Calculated properties

formula & system & theory & remark & result \\
\hline
CH$_{2}$CHCH$_{2}$O(ads) → CH$_{2}$CHCH$_{2}$(ads) + O(ads) on the Rh(111) surface & - & RPBE//rev-vdW-DF2 & - & reaction barrier measured from the adsorbed reactant 0.69 eV \\
the reaction RhI* → Rh* + I* on Al/Rh-terminated RhAl(110) & - & r2SCAN+rVV10//rev-vdW-DF2 & the same calculation in rev-vdW-DF2 missed its lab check & reaction barrier measured from the adsorbed reactant 0.39 eV \\
Rh(PF$_{3}$)$_{3}$* decomposition to Rh(PF$_{3}$)$_{2}$* + PF$_{3}$* on an Si-terminated MnP-type RhSi(011) slab with axes labelled so that b < a < c & - & RPBE//rev-vdW-DF2 & - & reaction barrier measured from the adsorbed reactant 0.87 eV \\
Mo(NH$_{2}$)F$_{6}$* → Mo(HF)(NH)F$_{5}$* on the Mo/N-terminated β-Mo$_{2}$N(001) surface & - & r2SCAN+rVV10//rev-vdW-DF2 & the same calculation in rev-vdW-DF2 missed its lab check; may include the slab's own magnetism; only an estimate, as no saddle converged & reaction barrier measured from the adsorbed reactant 1.28 eV \\
H loss from CHOH* to give HCO* and H* on the Si-terminated (10$\bar{1}$1) facet of hexagonal-phase MoSi$_{2}$ & - & optB88-vdW//rev-vdW-DF2 & the same calculation in rev-vdW-DF2 missed its lab check & reaction barrier measured from the adsorbed reactant 0.72 eV \\
the reaction CH3N(CH)CH* → CH3NCH* + CH* on Mo(110) & - & rev-vdW-DF2 & this method missed its lab check & reaction barrier measured from the adsorbed reactant 0.66 eV \\
surface decomposition of TiI4* to TiI3* + I* on the Si termination of TiSi2(111) in the C54 phase & - & rev-vdW-DF2 & this method missed its lab check; the saddle has no imaginary mode on a rigid slab; the saddle is mainly another motion than the bond's breaking & reaction barrier measured from the adsorbed reactant 0.03 eV; transition-state energy referenced to the vapor-phase reactant -1.47 eV \\
loss of one H from SiH$_{3}$OC(CH$_{3}$)(CHC(CH$_{3}$)(O))* to form SiH$_{2}$OC(CH$_{3}$)(CHC(CH$_{3}$)(O))* and H* on iridium (211) & - & r2SCAN+rVV10//rev-vdW-DF2 & the same calculation in rev-vdW-DF2 missed its lab check; a lower, chelated state may have been missed; it probably has a faster way to split; the saddle is mainly another motion than the bond's breaking & reaction barrier measured from the adsorbed reactant 0.19 eV \\
SiCl$_{4}$(ads) → SiCl$_{3}$(ads) + Cl(ads) on the Ru(0001) surface & - & r2SCAN+rVV10//rev-vdW-DF2 & the same calculation in rev-vdW-DF2 missed its lab check & reaction barrier measured from the adsorbed reactant 0.52 eV; transition-state energy referenced to the vapor-phase reactant -0.34 eV \\
the reaction CHCC* → CCC* + H* on Ni/Si-terminated NiSi(111) & - & rev-vdW-DF2 & this method missed its lab check & reaction barrier measured from the adsorbed reactant 1.72 eV \\
chain-C6(ad) → CCCCC(ad) + C(ad) on the Al termination of Al$_{3}$Ta(110) & chain-C6: a chain of bare carbon atoms & optB88-vdW//rev-vdW-DF2 & the same calculation in rev-vdW-DF2 missed its lab check & reaction barrier measured from the adsorbed reactant 1.23 eV \\
surface reaction Al(CH$_{3}$)ClF* → Al(CH$_{3}$)Cl* + F* on the Al-terminated γ-TiAl(110) surface & - & rev-vdW-DF2 & this method missed its lab check & reaction barrier measured from the adsorbed reactant 0.57 eV; transition-state energy referenced to the vapor-phase reactant -1.23 eV \\
reaction CuCl* → Cu* + Cl* on Al-terminated θ-CuAl2(001) precovered with 6.8 CH3 per nm² & cell cross-section 1.46 nm^2 & rev-vdW-DF2 & this method missed its lab check on clean surfaces' barriers; the surface itself rearranges; the layer rearranges into a higher form than its reference, and a lower one may exist; an adsorbed state may be short-lived; the saddle has no imaginary mode on a rigid slab & reaction barrier measured from the adsorbed reactant 0.51 eV \\
SiF$_{2}$N(CH$_{3}$)$_{2}$(ads) → N(CH$_{3}$)$_{2}$(ads) + SiF$_{2}$(ads) on TaSi$_{2}$(10$\bar{1}$2) with Si termination & - & r2SCAN+rVV10//rev-vdW-DF2 & the same calculation in rev-vdW-DF2 missed its lab check & reaction barrier measured from the adsorbed reactant 0.90 eV \\
dissociation of adsorbed CH$_{3}$O into adsorbed HCHO and H on the Al/Co-terminated CoAl(110) surface & - & r2SCAN+rVV10//rev-vdW-DF2 & the same calculation in rev-vdW-DF2 missed its lab check; the slab's lower magnetic state isn't used & reaction barrier measured from the adsorbed reactant 0.83 eV \\
decomposition of chemisorbed or physisorbed TiNCl3 to surface-bound TiNCl2 and Cl on N/Ti-terminated TiN(100) & - & RPBE//rev-vdW-DF2 & - & reaction barrier measured from the adsorbed reactant 0.59 eV \\
C$_{2}$H$_{2}$(ads) → CHC(ads) + H(ads) on the Cu(111) surface & - & optB88-vdW//rev-vdW-DF2 & the same calculation in rev-vdW-DF2 missed its lab check & reaction barrier measured from the adsorbed reactant 1.73 eV; transition-state energy referenced to the vapor-phase reactant 0.40 eV \\
the reaction Me-amd* → CH3NC(CH3)NCH2* + H* on Ni-terminated δ-Ni2Si(100) (axes b < a < c) & Me-amd: N,N'-dimethylacetamidinate & rev-vdW-DF2 & this method missed its lab check & reaction barrier measured from the adsorbed reactant 0.84 eV \\
the reaction Ta(NH)Br* → Ta(NH)* + Br* on N-terminated ε-TaN(10-11) & - & r2SCAN+rVV10//rev-vdW-DF2 & the same calculation in rev-vdW-DF2 missed its lab check & reaction barrier measured from the adsorbed reactant 0.51 eV \\
loss of one H atom from adsorbed CH$_{3}$CH to the surface, forming CH$_{2}$CH* and H*, on Si-terminated NiSi$_{2}$(111) & - & RPBE//rev-vdW-DF2 & - & reaction barrier measured from the adsorbed reactant 0.59 eV \\
reaction Al(CH3)* → Al* + CH3* on Al-terminated RuAl(100) & - & optB88-vdW//rev-vdW-DF2 & the same calculation in rev-vdW-DF2 missed its lab check & reaction barrier measured from the adsorbed reactant 0.11 eV \\
the reaction HCO* → CO* + H* on Al-terminated Al3Ti(110) & - & optB88-vdW//rev-vdW-DF2 & the same calculation in rev-vdW-DF2 missed its lab check & reaction barrier measured from the adsorbed reactant 0.64 eV \\
reaction SiH3Cl* → SiH2Cl* + H* on Si-terminated ZrSi2(021) (axes c < a < b) & - & r2SCAN+rVV10//rev-vdW-DF2 & the same calculation in rev-vdW-DF2 missed its lab check; DFT didn't follow the whole path & reaction barrier measured from the adsorbed reactant 0.30 eV; transition-state energy referenced to the vapor-phase reactant -0.20 eV \\
the reaction BBB* → B2* + B* on Al/Sc-terminated Al3Sc(111) & - & RPBE//rev-vdW-DF2 & the surface itself rearranges & reaction barrier measured from the adsorbed reactant 0.91 eV \\